First-principles data

r2SCAN meta-GGA predicts that substitutional Ti at the Ru site of the Σ5 (210)[001] symmetric tilt grain boundary in CsCl-type RuAl (most stable site, solute coverage of 1 atom per 1.19 nm²) has a shortest Ti-Ru distance from the solute of 2.47 Å, a shortest Ti-Al distance from the solute of 2.61 Å, a Bader charge of the Ti solute of 1.41 e and a Voronoi volume of the Ti solute of 15.0 Å³.